Relaxed structures from a DFT study of these cases:
- a C dangling bond (backed by three C, a C on a Si site of the top layer) with B in place of the C near the interface of SiO2 on the polar faces of 4H-SiC (model 4)
- a C dangling bond (backed by three C, a C on a Si site of the top layer) near the interface of SiO2 on the polar faces of 4H-SiC (model 4)

They can include metastable forms and reference structures, such as a clean host or a free molecule. Learned potentials proposed many of the starting structures, and made any amorphous part.

A periodic cell (BC91H7O62Si118, charge -2), relaxed in r2SCAN:
279
Lattice="11.0972 0 0 -0.4268 11.089 0 -0.2095 -0.4619 25.8273" pbc="T T T"
C 10.216 9.213 0.549
C 8.887 4.121 0.635
C 1.649 0.392 0.706
C 9.742 1.123 0.717
C 6.717 1.915 0.682
C 0.765 3.327 0.707
C 7.182 9.962 0.685
C 4.185 10.663 0.731
C 3.773 2.573 0.821
C 5.924 4.715 0.806
C 2.951 5.532 0.775
C -0.04 6.279 0.757
C 8.049 7.032 0.785
C 5.076 7.735 0.823
C 2.187 8.557 0.756
Si 6.32 0.149 1.262
Si 8.456 2.371 1.304
Si 10.597 4.569 1.346
Si 1.684 6.786 1.311
Si 9.774 7.519 1.314
Si 0.81 9.743 1.314
Si 8.924 10.459 1.266
Si 3.354 0.84 1.379
Si 0.354 1.606 1.352
Si 2.484 3.816 1.36
Si 7.63 5.303 1.374
Si 4.649 6.005 1.37
Si 6.775 8.237 1.391
Si 5.449 3.056 1.52
Si 3.845 8.969 1.513
C 6.351 0.129 3.191
C 0.369 1.6 3.234
C 8.477 2.352 3.208
C 10.608 4.557 3.23
C 1.667 6.79 3.217
C 9.773 7.525 3.215
C 0.802 9.725 3.209
C 8.918 10.461 3.178
C 3.361 0.846 3.261
C 5.485 3.059 3.348
C 2.498 3.811 3.25
C 7.632 5.294 3.256
C 4.659 6.017 3.264
C 6.783 8.257 3.267
C 3.816 8.987 3.342
Si 1.648 0.36 3.874
Si 9.751 1.102 3.85
Si 6.79 1.828 3.893
Si 3.765 2.573 3.913
Si 0.789 3.33 3.877
Si 8.909 4.064 3.875
Si 5.933 4.799 3.915
Si 2.931 5.541 3.875
Si -0.045 6.286 3.857
Si 8.069 7.021 3.88
Si 5.089 7.743 3.923
Si 2.082 8.499 3.884
Si 10.191 9.242 3.851
Si 7.208 9.991 3.855
Si 4.234 10.726 3.899
C 9.754 1.103 5.743
C -0.056 6.284 5.745
C 10.184 9.242 5.739
C 7.205 9.981 5.749
C 1.65 0.362 5.754
C 6.782 1.835 5.775
C 3.775 2.578 5.78
C 0.787 3.321 5.756
C 8.908 4.056 5.76
C 5.931 4.798 5.784
C 2.933 5.54 5.756
C 8.057 7.017 5.759
C 5.072 7.754 5.788
C 2.071 8.501 5.764
C 4.227 10.724 5.777
Si 8.057 0.607 6.404
Si 5.069 1.354 6.42
Si 2.065 2.091 6.402
Si 10.182 2.821 6.402
Si 7.205 3.56 6.415
Si 4.213 4.306 6.398
Si 1.22 5.046 6.378
Si 9.335 5.785 6.39
Si 6.349 6.526 6.413
Si 3.357 7.264 6.397
Si 0.361 8.008 6.394
Si 8.478 8.745 6.392
Si 5.503 9.484 6.41
Si 2.509 10.228 6.397
Si 10.608 10.966 6.387
C -0.065 -0.125 8.277
C 8.05 0.606 8.303
C 5.065 1.346 8.31
C 2.069 2.099 8.284
C 10.173 2.822 8.298
C 7.199 3.561 8.31
C 4.21 4.297 8.275
C 1.215 5.042 8.265
C 9.322 5.777 8.282
C 6.334 6.52 8.295
C 3.35 7.264 8.28
C 0.359 8.008 8.286
C 8.471 8.745 8.283
C 5.491 9.483 8.304
C 2.504 10.228 8.288
Si 1.645 0.381 8.905
Si 9.757 1.094 8.946
Si 6.772 1.836 8.947
Si 3.78 2.579 8.91
Si 0.786 3.323 8.924
Si 8.909 4.056 8.938
Si 5.907 4.791 8.92
Si 2.932 5.525 8.889
Si -0.063 6.269 8.895
Si 8.039 7.016 8.902
Si 5.057 7.757 8.927
Si 2.076 8.499 8.903
Si 10.175 9.248 8.909
Si 7.203 9.973 8.942
Si 4.212 10.711 8.943
C 1.659 0.387 10.776
C 9.748 1.091 10.849
C 6.78 1.837 10.844
C 3.789 2.573 10.791
C 0.788 3.335 10.819
C 8.922 4.06 10.844
C 5.911 4.785 10.804
C 2.94 5.513 10.753
C -0.054 6.268 10.768
C 8.039 7.01 10.773
C 5.055 7.764 10.821
C 2.08 8.494 10.782
C 10.186 9.256 10.791
C 7.211 9.975 10.842
C 4.218 10.701 10.847
Si 9.764 7.512 11.347
Si 3.363 0.858 11.447
Si 0.365 1.603 11.41
Si 2.508 3.798 11.423
Si 7.615 5.284 11.427
Si 4.626 6.026 11.396
Si 1.666 6.746 11.366
Si 6.774 8.251 11.432
Si 0.812 9.751 11.386
Si 6.358 0.113 11.484
Si 8.487 2.338 11.5
Si 5.486 3.06 11.458
Si 10.627 4.577 11.505
Si 3.761 8.975 11.493
Si 8.907 10.453 11.526
C 1.704 6.702 13.203
C 9.758 7.506 13.17
C 0.848 9.791 13.233
C 0.36 1.606 13.277
C 2.605 3.694 13.342
C 7.582 5.282 13.311
C 4.612 6.021 13.274
C 6.785 8.242 13.329
C 6.348 0.12 13.391
C 3.397 0.975 13.378
C 8.479 2.356 13.426
C 5.37 3.021 13.395
B 3.788 2.566 13.544
C 10.647 4.6 13.504
C 3.75 8.963 13.464
C 8.915 10.421 13.536
Si 8.109 7.018 13.829
Si 1.672 0.407 13.879
Si 5.833 4.772 13.899
Si 2.933 5.466 13.87
Si 5.094 7.702 13.931
Si 9.785 1.104 13.999
Si 6.748 1.859 14.007
Si 0.858 3.289 13.963
Si 8.872 4.113 14.026
Si 0.015 6.469 13.96
Si 1.91 8.415 13.961
Si 10.356 9.1 13.981
Si 4.189 10.739 13.973
Si 7.143 9.941 14.057
C 0.402 7.986 15.18
O 1.499 0.451 15.536
O 5.672 4.902 15.537
O 2.824 5.454 15.512
O 8.414 6.984 15.455
O 10.05 1.201 15.643
O 6.941 1.907 15.648
O 0.862 3.032 15.618
O 5.366 7.505 15.559
O 4.244 10.652 15.627
O 8.61 4.349 15.662
O 6.773 9.861 15.699
Si 0.464 1.544 16.168
H 0.389 8.055 16.26
Si 8.448 5.744 16.496
Si 5.612 6.207 16.511
Si 5.45 10.2 16.608
Si 2.9 5.501 17.111
Si 6.721 1.834 17.233
O 7.04 6.019 17.321
O 9.769 5.746 17.425
O 4.309 6.26 17.49
O 6.242 0.344 17.587
O 5.526 2.856 17.59
O 1.448 6.101 17.551
O 0.561 1.472 17.766
O 4.873 9.181 17.765
O 3.186 4.109 17.9
O 8.013 2.016 18.219
Si -0.026 6.213 18.232
Si 4.463 3.437 18.645
O -0.352 7.768 18.585
O 10.495 10.391 19.146
Si 0.238 0.885 19.224
Si 4.583 9.622 19.306
O 3.936 -0.262 19.46
O 3.75 2.293 19.495
O 0.048 5.25 19.559
Si -0.017 8.961 19.618
O 5.383 4.322 19.675
O 10.116 1.784 19.824
Si 8.496 1.972 19.777
O 1.586 9.018 19.756
O 5.958 9.998 20.012
O 1.587 0.942 20.126
Si 3.206 0.973 20.193
O 2.261 6.477 20.234
O 4.031 8.374 20.194
O 7.916 3.381 20.384
Si 2.531 8.031 20.623
O 7.954 0.765 20.733
Si 6.433 3.894 20.846
Si 1.092 5.465 20.757
O 8.259 9.278 20.933
O -0.512 8.502 21.095
Si 7.069 10.347 21.087
O 1.818 4.162 21.399
O 5.798 2.604 21.582
O 8.583 6.755 21.719
O 3.649 1.081 21.761
Si 9.161 8.266 21.8
O 6.546 5.147 21.861
O 0.406 6.187 22.034
O 2.15 8.221 22.202
Si 4.575 2.163 22.52
O 6.562 10.076 22.604
Si 7.496 6.107 22.743
Si 2.445 4.376 22.901
O 3.786 3.511 22.951
Si 1.398 7.035 23.036
O 2.622 5.958 23.296
O 6.638 7.38 23.36
O 9.189 8.572 23.403
Si 6.249 8.947 23.735
O 5.214 1.541 23.878
O 8.246 5.171 23.873
O 4.641 9.038 23.933
O 7.653 2.551 24.037
O 2.97 -0.344 24.134
O 1.008 1.438 24.102
O 10.122 3.245 24.083
O 1.461 3.936 24.075
O -0.018 10.067 24.068
O 0.328 7.475 24.166
Si 10.375 8.689 24.521
Si 8.656 3.728 24.578
Si 1.477 0.008 24.684
Si 0.474 2.846 24.696
Si 6.277 2.277 24.864
Si 3.469 9.627 24.873
O 7.042 9.456 25.051
O 5.745 3.838 25.208
O 2.457 8.327 25.181
H 9.541 0.671 25.444
H 2.781 5.082 25.513
H -0.255 5.8 25.49
H 7.799 6.575 25.522
H 3.628 2.123 25.555
H 4.81 7.275 25.557

A periodic cell (BC91H7O62Si118), relaxed in r2SCAN:
279
Lattice="11.0972 0 0 -0.4268 11.089 0 -0.2095 -0.4619 25.8273" pbc="T T T"
C 8.885 4.119 0.643
C 10.213 9.212 0.554
C 1.645 0.391 0.71
C 9.738 1.121 0.718
C 6.713 1.915 0.687
C 0.762 3.327 0.711
C 7.176 9.961 0.682
C 4.181 10.664 0.741
C 3.769 2.573 0.829
C 5.922 4.714 0.81
C 2.947 5.532 0.778
C -0.043 6.277 0.761
C 8.047 7.03 0.789
C 5.072 7.734 0.825
C 2.183 8.559 0.764
Si 6.316 0.15 1.255
Si 0.351 1.606 1.344
Si 8.451 2.37 1.297
Si 10.594 4.567 1.341
Si 1.681 6.786 1.304
Si 9.77 7.518 1.308
Si 0.805 9.745 1.31
Si 8.92 10.457 1.256
Si 3.349 0.84 1.375
Si 2.479 3.815 1.355
Si 7.629 5.302 1.372
Si 4.645 6.004 1.362
Si 6.771 8.236 1.381
Si 5.446 3.054 1.516
Si 3.843 8.969 1.513
C 6.351 0.127 3.196
C 0.365 1.597 3.234
C 8.473 2.348 3.212
C 10.604 4.556 3.236
C 1.664 6.789 3.22
C 9.767 7.523 3.217
C 0.797 9.724 3.215
C 8.914 10.46 3.182
C 3.356 0.845 3.265
C 5.479 3.058 3.35
C 2.492 3.812 3.255
C 7.627 5.293 3.263
C 4.658 6.016 3.265
C 6.778 8.255 3.265
C 3.812 8.985 3.348
Si 9.752 1.103 3.84
Si -0.051 6.29 3.847
Si 10.186 9.238 3.849
Si 7.204 9.985 3.847
Si 1.644 0.361 3.866
Si 6.782 1.832 3.885
Si 3.761 2.572 3.911
Si 0.785 3.324 3.869
Si 8.906 4.061 3.873
Si 5.927 4.797 3.911
Si 2.934 5.541 3.865
Si 8.064 7.024 3.873
Si 5.088 7.741 3.914
Si 2.078 8.497 3.883
Si 4.231 10.725 3.894
C 9.754 1.102 5.742
C -0.056 6.283 5.742
C 10.185 9.242 5.743
C 7.203 9.984 5.748
C 1.647 0.364 5.756
C 6.782 1.836 5.775
C 3.777 2.576 5.785
C 0.788 3.32 5.755
C 8.907 4.055 5.762
C 5.928 4.798 5.786
C 2.932 5.542 5.753
C 8.058 7.019 5.762
C 5.077 7.753 5.788
C 2.074 8.501 5.765
C 4.225 10.723 5.777
Si 8.057 0.609 6.404
Si 5.073 1.351 6.415
Si 2.067 2.094 6.396
Si 10.183 2.823 6.397
Si 7.207 3.562 6.411
Si 4.212 4.307 6.393
Si 1.221 5.047 6.377
Si 9.336 5.782 6.386
Si 6.35 6.522 6.41
Si 3.359 7.265 6.393
Si 0.365 8.008 6.386
Si 8.479 8.749 6.384
Si 5.502 9.487 6.406
Si 2.51 10.228 6.393
Si 10.609 10.966 6.383
C -0.059 -0.116 8.279
C 8.055 0.61 8.305
C 5.074 1.347 8.311
C 2.072 2.102 8.284
C 10.184 2.821 8.303
C 7.209 3.563 8.309
C 4.216 4.302 8.275
C 1.222 5.046 8.264
C 9.33 5.78 8.279
C 6.338 6.522 8.295
C 3.359 7.264 8.281
C 0.364 8.009 8.282
C 8.475 8.748 8.28
C 5.5 9.487 8.308
C 2.511 10.23 8.285
Si 1.655 0.379 8.896
Si 9.755 1.096 8.942
Si 6.781 1.842 8.944
Si 3.787 2.582 8.902
Si 0.792 3.334 8.919
Si 8.917 4.06 8.938
Si 5.918 4.792 8.914
Si 2.934 5.529 8.884
Si -0.057 6.271 8.89
Si 8.044 7.016 8.896
Si 5.061 7.762 8.923
Si 2.082 8.5 8.898
Si 10.18 9.251 8.899
Si 7.209 9.979 8.94
Si 4.215 10.71 8.941
C 1.66 0.391 10.769
C 9.748 1.092 10.849
C 6.782 1.842 10.845
C 3.791 2.577 10.779
C 0.789 3.341 10.818
C 8.921 4.065 10.844
C 5.911 4.787 10.799
C 2.937 5.517 10.753
C -0.053 6.271 10.764
C 8.037 7.015 10.765
C 5.057 7.764 10.817
C 2.081 8.497 10.775
C 10.184 9.257 10.778
C 7.21 9.98 10.843
C 4.214 10.703 10.851
Si 9.76 7.514 11.338
Si 3.363 0.867 11.437
Si 0.366 1.607 11.42
Si 5.484 3.064 11.447
Si 2.512 3.799 11.418
Si 7.615 5.291 11.425
Si 4.626 6.028 11.403
Si 1.664 6.754 11.363
Si 6.776 8.252 11.438
Si 0.807 9.752 11.369
Si 6.355 0.118 11.489
Si 8.489 2.346 11.499
Si 10.624 4.585 11.504
Si 3.761 8.972 11.491
Si 8.914 10.446 11.523
C 1.698 6.708 13.203
C 9.754 7.511 13.155
C 0.84 9.797 13.21
C 0.354 1.611 13.276
C 2.604 3.699 13.334
C 7.577 5.283 13.307
C 4.606 6.027 13.272
C 6.782 8.244 13.33
C 6.353 0.12 13.387
C 3.395 0.985 13.375
C 8.476 2.356 13.42
C 5.361 3.022 13.383
B 3.786 2.572 13.517
C 10.647 4.609 13.511
C 3.742 8.967 13.464
C 8.922 10.415 13.553
Si 8.105 7.017 13.832
Si 1.663 0.412 13.876
Si 5.826 4.78 13.901
Si 2.932 5.474 13.878
Si 0.005 6.481 13.947
Si 5.092 7.704 13.94
Si 1.903 8.43 13.941
Si 9.784 1.109 14.012
Si 6.746 1.857 14.012
Si 0.855 3.287 13.971
Si 8.866 4.115 14.032
Si 10.35 9.103 13.952
Si 4.194 10.744 13.979
Si 7.139 9.937 14.073
C 0.382 8.015 15.167
O 8.431 6.979 15.447
O 1.487 0.438 15.524
O 5.661 4.901 15.531
O 2.807 5.454 15.51
O 10.052 1.212 15.646
O 6.935 1.915 15.642
O 0.878 3.022 15.615
O 5.365 7.501 15.557
O 4.244 10.659 15.622
O 8.601 4.347 15.657
O 6.761 9.859 15.701
Si 0.468 1.539 16.183
H 0.382 8.07 16.248
Si 8.449 5.743 16.502
Si 5.604 6.203 16.517
Si 5.442 10.204 16.623
Si 2.886 5.497 17.12
Si 6.715 1.846 17.238
O 7.038 6.02 17.31
O 9.775 5.738 17.412
O 1.435 6.104 17.54
O 4.298 6.26 17.481
O 6.24 0.354 17.583
O 5.51 2.862 17.573
O 0.572 1.462 17.771
O 4.86 9.184 17.765
O 3.177 4.106 17.898
O 8.007 2.031 18.214
Si -0.032 6.21 18.243
Si 4.455 3.432 18.65
O -0.364 7.766 18.58
O 10.489 10.387 19.144
Si 0.235 0.879 19.235
Si 4.574 9.613 19.316
O 3.931 -0.269 19.466
O 3.744 2.283 19.49
O 0.041 5.24 19.56
Si -0.024 8.957 19.621
O 5.381 4.315 19.672
O 10.111 1.784 19.816
Si 8.491 1.976 19.777
O 1.579 9.009 19.752
O 5.957 9.985 20.008
O 1.581 0.936 20.135
Si 3.201 0.967 20.199
O 2.246 6.469 20.234
O 4.023 8.361 20.193
O 7.914 3.384 20.385
Si 2.522 8.023 20.623
O 7.944 0.765 20.723
Si 6.43 3.892 20.849
Si 1.082 5.454 20.763
O 8.259 9.282 20.939
O 10.58 8.492 21.095
Si 7.064 10.346 21.084
O 1.812 4.155 21.406
O 5.799 2.599 21.584
O 8.573 6.752 21.722
O 3.644 1.08 21.766
Si 9.154 8.261 21.8
O 6.537 5.142 21.869
O 0.392 6.176 22.04
O 2.139 8.216 22.203
Si 4.572 2.162 22.519
O 6.553 10.077 22.604
Si 7.486 6.106 22.744
Si 2.448 4.374 22.902
O 3.791 3.514 22.956
Si 1.389 7.026 23.031
O 2.616 5.956 23.301
O 6.634 7.379 23.372
O 9.186 8.562 23.407
Si 6.248 8.947 23.732
O 5.207 1.541 23.884
O 8.234 5.175 23.885
O 4.641 9.034 23.949
O 7.656 2.548 24.047
O 2.97 -0.344 24.143
O 0.996 1.435 24.109
O 10.123 3.258 24.092
O 1.475 3.932 24.089
O -0.021 10.063 24.075
O 0.332 7.47 24.177
Si 10.374 8.682 24.515
Si 8.653 3.733 24.576
Si 1.473 0.006 24.68
Si 0.474 2.849 24.692
Si 6.274 2.276 24.86
Si 3.468 9.626 24.876
O 7.041 9.463 25.053
O 5.744 3.836 25.218
O 2.456 8.329 25.202
H 9.536 0.67 25.445
H 2.775 5.08 25.515
H -0.256 5.798 25.493
H 7.798 6.568 25.525
H 3.625 2.123 25.562
H 4.803 7.278 25.56

A periodic cell (BC91H7O62Si118, charge +2), relaxed in r2SCAN:
279
Lattice="11.0972 0 0 -0.4268 11.089 0 -0.2095 -0.4619 25.8273" pbc="T T T"
C 10.218 9.211 0.549
C 8.886 4.121 0.638
C 1.647 0.392 0.703
C 9.74 1.124 0.71
C 6.715 1.919 0.683
C 0.762 3.328 0.706
C 7.18 9.96 0.663
C 4.186 10.667 0.735
C 3.769 2.575 0.821
C 5.925 4.711 0.796
C 2.95 5.534 0.771
C -0.042 6.277 0.754
C 8.049 7.032 0.781
C 5.072 7.735 0.819
C 2.19 8.561 0.75
Si 6.316 0.159 1.248
Si 8.924 10.463 1.248
Si 0.352 1.61 1.336
Si 8.451 2.376 1.289
Si 2.474 3.818 1.346
Si 10.592 4.569 1.333
Si 1.678 6.791 1.295
Si 9.771 7.525 1.301
Si 0.8 9.752 1.303
Si 3.347 0.844 1.367
Si 7.631 5.308 1.364
Si 4.643 6.01 1.357
Si 6.77 8.241 1.373
Si 5.443 3.055 1.509
Si 3.845 8.979 1.509
C 6.356 0.128 3.19
C 0.368 1.597 3.229
C 8.476 2.349 3.207
C 2.494 3.812 3.25
C 10.607 4.557 3.231
C 1.666 6.79 3.212
C 9.769 7.523 3.212
C 0.8 9.724 3.209
C 8.917 10.461 3.176
C 3.36 0.846 3.26
C 5.481 3.059 3.344
C 7.628 5.294 3.256
C 4.661 6.016 3.259
C 6.781 8.257 3.259
C 3.815 8.986 3.343
Si 9.757 1.101 3.837
Si -0.047 6.287 3.844
Si 10.19 9.235 3.845
Si 7.211 9.983 3.845
Si 1.649 0.36 3.863
Si 6.789 1.831 3.881
Si 3.766 2.571 3.908
Si 0.789 3.321 3.865
Si 8.911 4.058 3.869
Si 5.932 4.794 3.908
Si 2.938 5.538 3.86
Si 8.069 7.021 3.869
Si 5.094 7.739 3.911
Si 2.083 8.495 3.881
Si 4.237 10.725 3.892
C 9.755 1.104 5.74
C 2.933 5.544 5.748
C -0.054 6.285 5.739
C 10.187 9.243 5.739
C 7.205 9.986 5.746
C 1.65 0.365 5.753
C 6.784 1.838 5.771
C 3.779 2.578 5.783
C 0.789 3.321 5.753
C 8.908 4.057 5.758
C 5.929 4.8 5.783
C 8.059 7.021 5.759
C 5.079 7.755 5.784
C 2.076 8.503 5.763
C 4.228 10.725 5.774
Si 8.061 0.608 6.405
Si 5.076 1.351 6.414
Si 2.071 2.093 6.396
Si 10.186 2.822 6.397
Si 7.211 3.562 6.41
Si 4.215 4.306 6.392
Si 1.224 5.046 6.376
Si 9.34 5.782 6.385
Si 6.355 6.521 6.41
Si 3.364 7.265 6.393
Si 0.369 8.007 6.386
Si 8.483 8.748 6.384
Si 5.507 9.486 6.407
Si 2.514 10.228 6.392
Si 10.613 10.966 6.383
C -0.058 -0.114 8.278
C 8.056 0.612 8.304
C 5.075 1.349 8.31
C 2.073 2.105 8.283
C 10.184 2.823 8.302
C 7.21 3.565 8.308
C 4.217 4.304 8.273
C 1.223 5.048 8.262
C 9.331 5.782 8.278
C 6.339 6.525 8.294
C 3.36 7.266 8.281
C 0.366 8.011 8.28
C 8.476 8.75 8.28
C 5.502 9.489 8.308
C 2.513 10.232 8.284
Si 1.655 0.384 8.898
Si 9.754 1.099 8.945
Si 6.78 1.846 8.948
Si 3.786 2.586 8.905
Si 0.791 3.338 8.922
Si 8.916 4.064 8.942
Si 5.916 4.796 8.916
Si 2.932 5.533 8.887
Si -0.059 6.275 8.893
Si 8.043 7.02 8.899
Si 5.061 7.765 8.927
Si 2.081 8.505 8.901
Si 10.18 9.256 8.901
Si 7.208 9.983 8.944
Si 4.214 10.714 8.945
C 1.663 0.392 10.769
C 9.75 1.092 10.849
C 6.785 1.844 10.846
C 3.792 2.578 10.78
C 0.79 3.343 10.818
C 8.924 4.066 10.846
C 5.913 4.788 10.799
C 2.938 5.518 10.754
C -0.05 6.271 10.766
C 8.039 7.015 10.766
C 5.059 7.765 10.819
C 2.084 8.498 10.776
C 10.186 9.258 10.779
C 7.212 9.981 10.845
C 4.216 10.703 10.853
Si 9.759 7.519 11.345
Si 3.362 0.871 11.444
Si 0.365 1.612 11.427
Si 2.511 3.803 11.426
Si 7.612 5.294 11.433
Si 4.623 6.032 11.411
Si 1.663 6.758 11.371
Si 6.775 8.256 11.447
Si 0.807 9.758 11.376
Si 6.353 0.122 11.498
Si 8.488 2.35 11.508
Si 5.482 3.067 11.455
Si 10.623 4.589 11.516
Si 3.76 8.976 11.501
Si 8.913 10.45 11.535
C 1.702 6.708 13.206
C 9.756 7.511 13.159
C 0.844 9.799 13.214
C 0.358 1.612 13.277
C 2.607 3.699 13.336
C 7.577 5.282 13.309
C 4.606 6.026 13.274
C 6.784 8.243 13.332
C 6.354 0.122 13.389
C 3.399 0.985 13.377
C 8.481 2.358 13.422
C 5.363 3.022 13.385
B 3.795 2.566 13.524
C 10.648 4.611 13.514
C 3.743 8.966 13.466
C 8.922 10.416 13.553
Si 8.111 7.011 13.848
Si 1.669 0.41 13.891
Si 5.831 4.778 13.918
Si 2.937 5.468 13.897
Si 9.793 1.106 14.026
Si 6.756 1.854 14.031
Si 0.862 3.283 13.985
Si 8.871 4.112 14.048
Si 0.013 6.477 13.963
Si 5.099 7.698 13.956
Si 1.908 8.424 13.955
Si 10.362 9.095 13.968
Si 4.201 10.738 13.996
Si 7.143 9.932 14.091
C 0.391 8.01 15.176
O 1.488 0.437 15.53
O 5.659 4.901 15.538
O 2.805 5.454 15.518
O 8.438 6.973 15.453
O 6.943 1.915 15.65
O 0.882 3.018 15.621
O 5.373 7.495 15.563
O 4.249 10.654 15.63
O 10.059 1.211 15.652
O 8.596 4.346 15.661
O 6.761 9.855 15.705
Si 0.473 1.538 16.205
H 0.392 8.063 16.258
Si 8.452 5.739 16.52
Si 5.604 6.2 16.537
Si 5.445 10.202 16.642
Si 2.883 5.495 17.137
Si 6.719 1.85 17.254
O 7.039 6.017 17.317
O 9.784 5.729 17.411
O 1.432 6.103 17.541
O 4.293 6.263 17.487
O 6.248 0.354 17.587
O 5.507 2.861 17.568
O 0.578 1.458 17.785
O 4.863 9.177 17.77
O 3.179 4.1 17.9
O 8.014 2.04 18.217
Si -0.031 6.206 18.256
O -0.368 7.762 18.581
Si 4.455 3.423 18.655
O 10.489 10.383 19.148
Si 0.236 0.873 19.251
Si 4.574 9.603 19.327
O 3.931 -0.279 19.468
O 3.745 2.272 19.49
O 0.039 5.229 19.564
Si -0.022 8.952 19.623
O 5.383 4.308 19.672
O 10.115 1.785 19.823
Si 8.497 1.981 19.784
O 1.581 8.999 19.75
O 5.959 9.98 20.008
O 1.583 0.927 20.147
Si 3.202 0.957 20.201
O 2.242 6.458 20.239
O 4.026 8.348 20.199
O 7.92 3.389 20.39
Si 2.521 8.014 20.623
O 7.942 0.768 20.722
Si 6.433 3.889 20.849
Si 1.08 5.441 20.766
O 8.263 9.286 20.94
O -0.513 8.483 21.098
Si 7.067 10.35 21.078
O 1.814 4.145 21.412
O 5.808 2.592 21.585
O 8.567 6.75 21.715
O 3.648 1.073 21.769
Si 9.154 8.257 21.791
O 6.529 5.137 21.875
O 0.388 6.161 22.045
O 2.137 8.21 22.205
Si 4.576 2.159 22.51
O 6.555 10.08 22.602
Si 7.481 6.106 22.734
Si 2.46 4.371 22.899
O 3.804 3.513 22.957
Si 1.389 7.015 23.023
O 2.618 5.952 23.307
O 6.636 7.377 23.38
O 9.184 8.551 23.406
Si 6.253 8.946 23.717
O 5.206 1.538 23.885
O 8.23 5.183 23.889
O 7.662 2.548 24.048
O 4.646 9.028 23.955
O 2.971 -0.339 24.141
O 0.981 1.43 24.105
O 10.129 3.275 24.089
O 1.5 3.922 24.1
O -0.018 10.055 24.072
O 0.341 7.461 24.184
Si 10.379 8.671 24.497
Si 8.655 3.741 24.559
Si 1.47 0.005 24.664
Si 0.478 2.852 24.677
Si 6.275 2.275 24.845
Si 3.471 9.632 24.861
O 7.04 9.474 25.049
O 5.75 3.84 25.217
O 2.454 8.336 25.204
H 9.538 0.672 25.437
H 2.775 5.083 25.507
H -0.253 5.8 25.486
H 7.802 6.567 25.517
H 3.627 2.125 25.554
H 4.804 7.281 25.553
